Computed values

| Formula | Space group | Case | Functional | Result |
|---|---|---|---|---|
| GaRh$_{2}$La$_{2}$ | No. 64 | (110) surface, thickness t = 10.1 Å | DFT-r2SCAN | mean nearest-neighbour distance 2.578 angstrom; distance between the top and bottom atomic planes of the slab 9.305 angstrom; closest atom–atom distance 2.467 angstrom |
| RuRh2Ga3 | P4/mmm | (110) surface, 8.5 Å film | DFT-r2SCAN | mean nearest-neighbour distance 2.543 angstrom; distance between the top and bottom atomic planes of the slab 6.536 angstrom; closest atom–atom distance 2.497 angstrom |
| Ca2In | Pnma | (010) surface, 10.6 Å film | DFT-PBEsol | mean nearest-neighbour distance 3.279 angstrom; distance between the top and bottom atomic planes of the slab 9.108 angstrom; closest atom–atom distance 3.187 angstrom |
| PdW$_{4}$Ta$_{5}$ | No. 123 | (110) surface, thickness t = 9.1 Å | DFT-r2SCAN | mean nearest-neighbour distance 2.696 angstrom; distance between the top and bottom atomic planes of the slab 6.754 angstrom; closest atom–atom distance 2.632 angstrom |
| In$_{4}$TaTi$_{5}$ | No. 123 | (101) surface, thickness t = 11.7 Å | DFT-r2SCAN | mean nearest-neighbour distance 2.821 angstrom; distance between the top and bottom atomic planes of the slab 10.99 angstrom; closest atom–atom distance 2.588 angstrom |
| Sc2TiRu3Si3 | Amm2 | (010) surface, 17.4 Å film | DFT-r2SCAN | mean nearest-neighbour distance 2.506 angstrom; distance between the top and bottom atomic planes of the slab 16.32 angstrom; closest atom–atom distance 2.341 angstrom |
| AgAu$_{2}$Nb | No. 160 | (11$\bar{2}$0) surface, thickness t = 5.8 Å | DFT-r2SCAN | mean nearest-neighbour distance 2.711 angstrom; distance between the top and bottom atomic planes of the slab 4.293 angstrom; closest atom–atom distance 2.584 angstrom |
| Pr2Fe2O3Se2 | I4/mmm | (100) surface, 3.9 Å film | DFT-PBEsol | mean nearest-neighbour distance 2.215 angstrom; distance between the top and bottom atomic planes of the slab 3.961 angstrom; closest atom–atom distance 2.007 angstrom |
| WMoCrC3 | P3m1 | (11-20) surface, 4.3 Å film | DFT-r2SCAN | mean nearest-neighbour distance 2.000 angstrom; distance between the top and bottom atomic planes of the slab 2.724 angstrom; closest atom–atom distance 1.889 angstrom |
| Sn$_{2}$AgPd | - | film with its surfaces parallel to the (11$\bar{2}$0) planes, approximately 10 Å thick, with Ga on the outermost Sn sites | DFT-PBEsol | mean nearest-neighbour distance 2.594 angstrom; geometric thickness (center to center of the outermost atoms) 8.328 angstrom; distance from a substituted site to the nearest host atom in the film 2.467 angstrom |
| Mo$_{2}$VTiN$_{4}$ | No. 156 | (11$\bar{2}$0) surface, thickness t = 5.6 Å | DFT-r2SCAN | mean nearest-neighbour distance 1.975 angstrom; distance between the top and bottom atomic planes of the slab 4.143 angstrom; closest atom–atom distance 1.868 angstrom |
| CrV$_{2}$Ti | No. 123 | (110) surface, thickness t = 4.1 Å | DFT-r2SCAN | mean nearest-neighbour distance 2.328 angstrom; distance between the top and bottom atomic planes of the slab 1.953 angstrom; closest atom–atom distance 2.247 angstrom |
| Y6RuRh5 | Cmmm | (010) surface, 7.2 Å film | DFT-r2SCAN | mean nearest-neighbour distance 2.882 angstrom; distance between the top and bottom atomic planes of the slab 4.886 angstrom; closest atom–atom distance 2.802 angstrom |
| Pt$_{2}$Rh | No. 141 | (101) surface, thickness t = 7.6 Å | DFT-r2SCAN | mean nearest-neighbour distance 2.665 angstrom; distance between the top and bottom atomic planes of the slab 6.927 angstrom; closest atom–atom distance 2.608 angstrom |
| In$_{3}$FeSc$_{3}$Ge$_{2}$ | No. 189 | (10$\bar{1}$0) surface, thickness t = 12.2 Å | DFT-PBEsol | mean nearest-neighbour distance 2.689 angstrom; distance between the top and bottom atomic planes of the slab 10.41 angstrom; closest atom–atom distance 2.567 angstrom |
| MnPdP | P4/nmm | (100) surface, 3.6 Å film | DFT-r2SCAN | mean nearest-neighbour distance 2.426 angstrom; distance between the top and bottom atomic planes of the slab 2.309 angstrom; closest atom–atom distance 2.423 angstrom |
| La2Au2Al | P4/mbm | (100) surface, 11.8 Å film | DFT-r2SCAN | mean nearest-neighbour distance 2.898 angstrom; distance between the top and bottom atomic planes of the slab 10.34 angstrom; closest atom–atom distance 2.647 angstrom |
| AlCuF$_{6}$ | No. 148 | (11$\bar{2}$0) surface, thickness t = 9.7 Å | DFT-r2SCAN | mean nearest-neighbour distance 1.778 angstrom; distance between the top and bottom atomic planes of the slab 10.22 angstrom; closest atom–atom distance 1.657 angstrom |
| fergusonite NbLuO$_{4}$ | No. 15 | (110) surface, thickness t = 4.7 Å | DFT-HSE06 | mean nearest-neighbour distance 1.914 angstrom; distance between the top and bottom atomic planes of the slab 4.070 angstrom; closest atom–atom distance 1.805 angstrom |
| ordered Zr$_{0.5}$Ti$_{0.5}$Si$_{2}$ | No. 51 | (110) surface, thickness t = 7.6 Å | DFT-r2SCAN | mean nearest-neighbour distance 2.474 angstrom; distance between the top and bottom atomic planes of the slab 6.755 angstrom; closest atom–atom distance 2.319 angstrom |
| InPd$_{2}$La$_{3}$Mg$_{3}$ | No. 189 | (10$\bar{1}$0) surface, thickness t = 6.5 Å | DFT-r2SCAN | mean nearest-neighbour distance 2.858 angstrom; distance between the top and bottom atomic planes of the slab 5.332 angstrom; closest atom–atom distance 2.725 angstrom |
| Al$_{3}$Ir | No. 63 | (001) surface, thickness t = 8.4 Å | DFT-r2SCAN | mean nearest-neighbour distance 2.533 angstrom; distance between the top and bottom atomic planes of the slab 7.803 angstrom; closest atom–atom distance 2.522 angstrom |
| RhRu$_{5}$ | No. 12 | (100) surface, thickness t = 14.1 Å | DFT-r2SCAN | mean nearest-neighbour distance 2.588 angstrom; distance between the top and bottom atomic planes of the slab 13.47 angstrom; closest atom–atom distance 2.478 angstrom |
| Sr4O3F2 | C2/m | (001) surface, 15.3 Å film | DFT-r2SCAN | mean nearest-neighbour distance 2.464 angstrom; distance between the top and bottom atomic planes of the slab 13.39 angstrom; closest atom–atom distance 2.415 angstrom |